Formula, Case, Functional, Remark, Average bond length d_avg of Cl at the surface (cation coordination number 1) [Å], Mean QTAIM charge of surface chlorine bonded to 1 cation [e], Average bond length d_avg of surface Cl coordinated to 2 metal atoms [Å], Average Bader charge of surface Cl_2c [e], Average bond length d_avg of surface O coordinated to 3 metal atoms [Å], Average Bader charge of surface O_3c [e]
"slab model of the monoclinic Hf0.5Zr0.5O2 (-111) surface (P21/c, free-standing, 5 cation layers)", "Hf and Zr in alternate planes, with 3 HCl taken up on each face per 44 Å² cell", r2SCAN+rVV10, not checked against measurements, 2.55, -0.67, 2.56, -0.65, 2.07, -1.29